Calculated properties

Crystal, System, Method, Remark, Ground-state q_Bader(Ir) [e], Bader charge of Ir with the core hole (hole charge included) [e], Initial-state ΔBE(Ir 4f7/2) range across like atoms (max − min) [eV]
adsorbate-free Ir (111) facet, "surface Ir atom (bonded to H and 9 Ir; level with the adsorbate-free surface's top heavy atom; one of 3 alike) beside the adsorbed product of the step Ru(EtCp)2 → C14H17Ru* + H* (Ru(EtCp)2 dissociates at a C-H bond of an ethyl's CH3), 0.98 nm⁻² coverage", r2SCAN on r2SCAN+rVV10 geometries, the product may have lower forms, -0.03, -0.18, 0.06